Simulation summary

- amorphous Ga-Zn oxide (Ga:Zn = 5:1), O atom (bonded to 1 Ga and 2 Zn; 3.49 Å from the defect) at an O vacancy holding one H (charge +1; as H on metal; the missing O was bonded to 3 Ga; nearest metals Ga at 1.9 Å, Ga at 2.0 Å, Ga at 2.3 Å, Ga at 3.4 Å and Ga at 3.4 Å): r2SCAN (remark: not checked against measurements; a learned potential made the glass; without the cell's charged background, about 0.2 eV higher per unit of positive charge; with the core hole its sign may differ) ΔEB(O 1s, initial state) with respect to the pristine-film O average -0.24 eV, ΔEB(O 1s, initial state) with respect to the same site in the defect-free cell 0.12 eV